According to r2SCAN and r2SCAN+rVV10, BaB2Se4 [Cc] has a highest polar longitudinal frequency of 792 cm-1.
At the r2SCAN level, monoclinic PbBiO(AsO$_4$) [#12] shows an energy above hull of 14 meV/atom, a cohesive energy of 4.19 eV/atom, a density of 7.87 g/cm³ and a formation energy with spin-orbit coupling of -1.315 eV/atom.
According to HSE06, the XPS Fe 2p3/2 signal of monoclinic FeTi$_4$S$_8$ [#12] has a binding energy from the Fermi level of 705.14 eV.
At the r2SCAN level, tetragonal NaBa$_2$AgO$_4$ [#123] (T = 600 K) shows a frequency below which heat is carried in 100 nm grains (50%) of 76 cm-1 and a frequency below which heat is carried in 100 nm grains (90%) of 296 cm-1.
At the r2SCAN+rVV10 level, orthorhombic CuVO$_4$ [#74] shows an energy above hull of 83 meV/atom, a cohesive energy of 5.09 eV/atom and a density of 4.67 g/cm³.
According to r2SCAN+U, elpasolite Cs$_2$NaUCl$_6$ has an energy above hull of 0.0 meV/atom and a density of 3.72 g/cm³.
At the r2SCAN level, stannite Cu2ZnSiTe4 [I-42m] shows a band edge's slope at 300 K (conduction edge at a fixed lattice) of -0.15 meV/K, a band edge's zero point shift (conduction edge at a fixed lattice) of -17 meV and a band edge's shift at 300 K (conduction edge at a fixed lattice) of -53 meV.
At the r2SCAN + spin-orbit coupling level, n-type carriers in monoclinic AgGaTeS [#9] shows a Seebeck coefficient at 900 K (doping 1e+18 per cm³) of -390 μV/K, a Seebeck coefficient at 900 K (doping 1e+19 per cm³) of -204 μV/K and a Seebeck coefficient at 900 K (doping 1e+20 per cm³) of -80 μV/K.
According to r2SCAN, tetragonal GeSi$_3$ [#115] has a Frohlich binding (hole) of 0.0 meV and a Frohlich binding (electron) of 0.0 meV.
According to r2SCAN+U and HSE06, monoclinic CaW$_2$O$_6$ [#12] has an electronic permittivity of 4.59, an ionic permittivity of 10.5, a refractive index of 2.14, a birefringence of 0.608, a reflectance below the gap of 0.132 and an electronic polarisability of 15.5 Å³ per formula unit.
At the r2SCAN level, monoclinic Cd$_2$Si$_2$As$_3$P [#5] (T = 300 K) shows a median free path (heat carriers) of 300 nm, a median speed (heat carriers) of 2.6 km/s and a median lifetime (heat carriers) of 100 ps.
At the HSE06 + spin-orbit coupling level, n-type carriers in tetragonal La$_2$Ag$_2$O$_2$SeS [#99] shows a Seebeck coefficient at 600 K (doping 1e+18 per cm³) of -444 μV/K, a Seebeck coefficient at 600 K (doping 1e+19 per cm³) of -251 μV/K and a Seebeck coefficient at 600 K (doping 1e+20 per cm³) of -94 μV/K.
According to r2SCAN and r2SCAN+rVV10, triclinic ZnInAlTe$_2$Se$_2$ [#1] (remark: signs depend on the cell's orientation) has an electrons' part of the Pockels coefficient (r63) of 3.56 pm/V, an electrons' part of the Pockels coefficient (r52) of 3.56 pm/V, an electrons' part of the Pockels coefficient (r41) of 3.47 pm/V, an electrons' part of the Pockels coefficient (r11) of 0.55 pm/V, an electrons' part of the Pockels coefficient (r53) of 0.39 pm/V and an electrons' part of the Pockels coefficient (r42) of -0.67 pm/V.
At the r2SCAN + spin-orbit coupling level, holes in the valence band of tetragonal zirconium silicon selenide (ZrSiSe) [#129] (remark: The undoped crystal's own electrons and holes change the coefficient by 10 μV/K or more up to 10²⁰ per cm³ at 300 K, up to 10²⁰ at 600 K and up to 10²¹ at 900 K, and the second set's often at heavier doping and lower temperature too. Those values hang on the overlap, and on giving electrons and holes the same relaxation time. r2SCAN can close a real gap. HSE06 gives these bands no gap) shows a highest power factor over relaxation time (300 K) of 35 ×10¹⁰ W/(m K² s), a highest power factor over relaxation time (600 K) of 72 ×10¹⁰ W/(m K² s) and a highest power factor over relaxation time (900 K) of 82 ×10¹⁰ W/(m K² s).
According to r2SCAN and r2SCAN+rVV10, MgZnSe2 [Pmn21] (remark: signs depend on the cell's orientation) has an electrons' part of the Pockels coefficient (r13) of 1.55 pm/V, an electrons' part of the Pockels coefficient (r51) of 1.58 pm/V, an electrons' part of the Pockels coefficient (r23) of -1.42 pm/V, an electrons' part of the Pockels coefficient (r42) of -1.40 pm/V and an electrons' part of the Pockels coefficient (r33) of 0.07 pm/V.
According to r2SCAN, NdAl3B4O12 [C2/c] has a mean on site force constant (Nd) of 235 N/m, a mean on site force constant (Al) of 310 N/m, a mean on site force constant (B) of 638 N/m and a mean on site force constant (O) of 375 N/m.
At the r2SCAN level, ScTiSbO6 [P-31c] (at 300 K) shows a lattice thermal conductivity within one 100 nm grain (a) of 5.0 W/(m K), a lattice thermal conductivity within one 100 nm grain (b) of 5.0 W/(m K) and a lattice thermal conductivity within one 100 nm grain (c) of 4.3 W/(m K).
According to r2SCAN and HSE06, monoclinic Cu$_2$VO$_3$(AsO$_4$) [#8] has a largest longitudinal e of 1.76 C/m², a largest longitudinal g of 356 mV m/N, a largest thickness coupling k2 of 41.6 %, a largest shear thickness coupling k2 of 42.4 % and a largest clamped film e31f of 2.84 C/m².
At the HSE06 + spin-orbit coupling level, holes in the valence band of hexagonal CaMg$_2$(SO$_4$)$_3$ [#176] (remark: The holes are so heavy that they may hop rather than move in bands, which the calculation assumes) shows a highest power factor over relaxation time (300 K) of 5.9 ×10¹⁰ W/(m K² s), a highest power factor over relaxation time (600 K) of 6.2 ×10¹⁰ W/(m K² s) and a highest power factor over relaxation time (900 K) of 5.9 ×10¹⁰ W/(m K² s).
According to r2SCAN+rVV10, trigonal Gd$_2$TeS$_2$ [#164] (T = 300 K) has a frequency below which heat is carried (50%) of 52 cm-1 and a frequency below which heat is carried (90%) of 104 cm-1.
According to HSE06 + spin-orbit coupling, n-type carriers in rhombohedral Sr$_3$Ca$_3$SnS$_8$ [#166] has a Seebeck coefficient at 600 K (doping 1e+18 per cm³) of -460 μV/K, a Seebeck coefficient at 600 K (doping 1e+19 per cm³) of -266 μV/K and a Seebeck coefficient at 600 K (doping 1e+20 per cm³) of -103 μV/K.
According to r2SCAN, KAgO [I4/mmm] has a rms displacement along one axis at 298 K (K) of 0.132 Å, a rms displacement along one axis at 298 K (Ag) of 0.125 Å and a rms displacement along one axis at 298 K (O) of 0.125 Å.
At the HSE06 + spin-orbit coupling level, n-type carriers in cubic In$_7$AlP$_8$ [#216] shows a Seebeck coefficient at 600 K (doping 1e+18 per cm³) of -309 μV/K, a Seebeck coefficient at 600 K (doping 1e+19 per cm³) of -136 μV/K and a Seebeck coefficient at 600 K (doping 1e+20 per cm³) of -58 μV/K.
At the r2SCAN + spin-orbit coupling level, electrons in K(HF)(H2PO4) [P21/c] shows a Seebeck coefficient at 300 K (doping 1e+18 per cm³) of -412 μV/K, a Seebeck coefficient at 300 K (doping 1e+19 per cm³) of -220 μV/K and a Seebeck coefficient at 300 K (doping 1e+20 per cm³) of -72 μV/K.
At the HSE06 + spin-orbit coupling level, holes in the valence band of orthorhombic Ba$_4$RhSbO$_8$ [#65] shows a highest power factor over relaxation time (300 K) of 8.4 ×10¹⁰ W/(m K² s), a highest power factor over relaxation time (600 K) of 15 ×10¹⁰ W/(m K² s) and a highest power factor over relaxation time (900 K) of 16 ×10¹⁰ W/(m K² s).
According to r2SCAN+rVV10, monoclinic HfTiS$_6$ [#6] (T = 600 K) has a cubic forces at classical thermal displacements percent of harmonic of 23, a four phonon percent of heat carrying phonons scattering of 17 and a tunnelling percent of conductivity of 6.
According to r2SCAN+rVV10, C9H6N12S4Zn4 [R3m] has a mean on site force constant (Zn) of 169 N/m, a mean on site force constant (C) of 845 N/m, a mean on site force constant (N) of 649 N/m, a mean on site force constant (H) of 234 N/m and a mean on site force constant (S) of 215 N/m.
According to r2SCAN+U, orthorhombic ZnNiTiO$_4$ [#74] (T = 600 K) has a cubic forces at classical thermal displacements percent of harmonic of 24, a four phonon percent of heat carrying phonons scattering of 17 and a tunnelling percent of conductivity of 15.
According to r2SCAN, SrZrTeO6 [P-31c] has a mean on site force constant (Sr) of 93 N/m, a mean on site force constant (Zr) of 368 N/m, a mean on site force constant (Te) of 750 N/m and a mean on site force constant (O) of 220 N/m.
At the r2SCAN level, alpha-pentatantalum trisilicide shows a root mean square Fermi speed of 0.55 ×10⁶ m/s, a states of both spins at Fermi level of 0.32 per eV per atom, an electron phonon coupling lambda of 0.33, a transport electron phonon coupling of 0.33, a phonon energy below which half of the transport coupling lies of 17 meV and a phonon energy below which half of the resistivity at 77 K lies of 16 meV.
According to r2SCAN+rVV10, tetragonal Ba$_4$Bi$_2$O [#107] (T = 300 K) has a lattice thermal conductivity of 1.3 W/(m K), an isotopically pure lattice thermal conductivity of 1.3 W/(m K), a lattice thermal conductivity in 100 nm grains of 1.1 W/(m K), a lattice thermal diffusivity of 1.2 mm²/s, an isochoric heat capacity of 1.09 MJ/(m³ K) and a heat capacity weighted anharmonic linewidth percent of frequency of 3.4.
At the r2SCAN + spin-orbit coupling level, holes in monoclinic LaTaO4 [P21/c] shows a Seebeck coefficient at 900 K (doping 1e+18 per cm³) of 854 μV/K, a Seebeck coefficient at 900 K (doping 1e+19 per cm³) of 656 μV/K, a Seebeck coefficient at 900 K (doping 1e+20 per cm³) of 458 μV/K and a Seebeck coefficient at 900 K (doping 1e+21 per cm³) of 262 μV/K.